VZn3 (space group P63/mmc) by WC => DOS within ~0.2 eV of EF 0.535 states/eV per atom, spin polarisation near the Fermi level 18.94 %, maximum local spin moment 0.771 μB
Ir4NiSi2 (space group R-3m) by rMGGAC => DOS within ~0.2 eV of EF 0.522 states/eV per atom
Co2PdPt5 (space group I4/mmm), +2.4% strain applied along the [001] axis by HISS => DOS within ~0.2 eV of EF 0.427 states/eV per atom, spin polarisation near the Fermi level -26.20 %, maximum local spin moment 2.588 μB, uniaxial stress (tension positive) 4.088 GPa
Mg2ZrRh4In (space group P4/mmm) by LAK (remark: doubtful: the average over energy may be far from the value at the Fermi level itself, and can even change the other way) => DOS within ~0.2 eV of EF 0.215 states/eV per atom
InB3Sb4 (space group Cm) by AM05 => DOS within ~0.2 eV of EF 0.102 states/eV per atom
Ag2NiAl3 (space group P4/mmm) by r2SCAN+rVV10 => DOS within ~0.2 eV of EF 0.191 states/eV per atom
ordered MoAs0.5P0.5 (space group Imm2), at the lattice parameters of Ta2AsP by HISS => DOS within ~0.2 eV of EF 0.449 states/eV per atom, average Fermi velocity 4.809 10⁵ m/s
PdAuIn4 (space group P4/mmm) by GGA-PBEsol => DOS within ~0.2 eV of EF 0.330 states/eV per atom, Drude plasma energy ħω_p averaged over directions 7.409 eV, intraband plasma energy for polarisation parallel to the basal plane 7.501 eV, intraband plasma frequency ωp (E ∥ c) 7.221 eV, direction-averaged ρλ 10.70 10⁻¹⁶ Ω m², in-plane ρλ product 10.45 10⁻¹⁶ Ω m²
TiTa2Sb (space group Ama2) by N12-SX (remark: doubtful: the average over energy may be far from the value at the Fermi level itself, and can even change the other way) => DOS within ~0.2 eV of EF 0.664 states/eV per atom
FeCo2PdN (space group P4/mmm), applied [110]–[001] shear of +2.25% by GGA-PBEsol => DOS within ~0.2 eV of EF 0.915 states/eV per atom, spin polarisation near the Fermi level -60.35 %, maximum local spin moment 2.506 μB, E(ε) − E(0) 1.532 meV/atom, tangential stress 2.037 GPa
AgGa7 (space group Fm-3m) by GGA-PBEsol => DOS within ~0.2 eV of EF 0.332 states/eV per atom
RhGe2 (space group Pnnm) by GGA-PBEsol => DOS within ~0.2 eV of EF 0.363 states/eV per atom, isotropic shear modulus μ (Hill approximation) 59.39 GPa, Young's modulus E in the Hill approximation 155.9 GPa, Drude plasma energy ħω_p averaged over directions 5.122 eV, direction-averaged ρλ 13.07 10⁻¹⁶ Ω m², Hill-averaged Poisson ratio 0.313
YZn3Ru2 (space group Cmmm) by DFT-LDA => DOS within ~0.2 eV of EF 0.692 states/eV per atom
Ti2IrSi2 (space group Immm) by HSEsol => DOS within ~0.2 eV of EF 0.566 states/eV per atom
barium digermanide (BaGe2) (space group P-3m1), at the lattice parameters of BaSi2 by SCAN => DOS within ~0.2 eV of EF 0.122 states/eV per atom
LuTaP2 (space group P63/mmc) by HSE06 hybrid DFT => DOS within ~0.2 eV of EF 0.043 states/eV per atom, isotropic shear modulus μ (Hill approximation) 89.17 GPa, Young's modulus E in the Hill approximation 222.0 GPa, c11 249.9 GPa, c12 100.0 GPa, c13 90.95 GPa
La2Ag2SiZn (space group P3m1) by optB88-vdW => DOS within ~0.2 eV of EF 0.894 states/eV per atom
LaAgIn3 (space group I4mm) by r2SCAN+rVV10 => DOS within ~0.2 eV of EF 0.253 states/eV per atom, Drude plasma energy ħω_p averaged over directions 3.610 eV, intraband plasma energy for polarisation parallel to the basal plane 4.194 eV, intraband plasma frequency ωp (E ∥ c) 1.975 eV, direction-averaged ρλ 31.08 10⁻¹⁶ Ω m², in-plane ρλ product 24.05 10⁻¹⁶ Ω m²
Hf6PtAl2 (space group P-62m) by LAK => DOS within ~0.2 eV of EF 0.662 states/eV per atom
CuNiSi4 (space group R-3m) by HISS => DOS within ~0.2 eV of EF 0.228 states/eV per atom
Mg2ScCu3 (space group P4/mmm) by DFT-LDA => DOS within ~0.2 eV of EF 0.471 states/eV per atom
C49 zirconium disilicide, +1.5% strain applied along the [100] axis by DFT-LDA => DOS within ~0.2 eV of EF 0.269 states/eV per atom
Hf3MoRu2 (space group P4/mmm) by HSE06 hybrid DFT (remark: doubtful) => DOS within ~0.2 eV of EF 0.546 states/eV per atom
Au5Al3 (space group Cmmm) by HSE06 hybrid DFT => DOS within ~0.2 eV of EF 0.178 states/eV per atom
YCo2BSi (space group I4mm) by HSE06 hybrid DFT => DOS within ~0.2 eV of EF 0.291 states/eV per atom, isotropic shear modulus μ (Hill approximation) 119.1 GPa, Young's modulus E in the Hill approximation 280.5 GPa, c11 357.6 GPa, c12 90.23 GPa, c13 89.35 GPa
Ca2Ge4AsP3 (space group Pm), +2.25% shear strain between [010] and [001] by SOGGA => DOS within ~0.2 eV of EF 0.090 states/eV per atom
Ag2AuSn2 (space group P3m1), on the lattice of Pd2AuSn2 by HSE06 hybrid DFT => DOS within ~0.2 eV of EF 0.295 states/eV per atom
RuCo2Ni2 (space group R-3m), under biaxial strain of +0.8% in the (0001) plane by GGA-PBEsol => DOS within ~0.2 eV of EF 1.234 states/eV per atom, spin polarisation near the Fermi level -36.03 %, maximum local spin moment 1.716 μB, E(ε) − E(0) 2.359 meV/atom, average in-plane stress (tensile positive) 4.068 GPa
ordered Sn0.25Ge0.75 (space group P3m1) by HSE06 hybrid DFT => DOS within ~0.2 eV of EF 0.020 states/eV per atom
NbRuIrCo (space group Pmmm), at 1.5 GPa by MGGAC => DOS within ~0.2 eV of EF 0.711 states/eV per atom, average Fermi velocity 4.472 10⁵ m/s
MnPt8 (space group I4/mmm), applied [100]–[001] shear of +2.25% by HSE06 hybrid DFT => DOS within ~0.2 eV of EF 0.554 states/eV per atom, spin polarisation near the Fermi level 1.33 %, maximum local spin moment 4.321 μB
PtPd2 (space group P-3m1) by DFT-LDA => DOS within ~0.2 eV of EF 1.885 states/eV per atom, average Fermi velocity 3.162 10⁵ m/s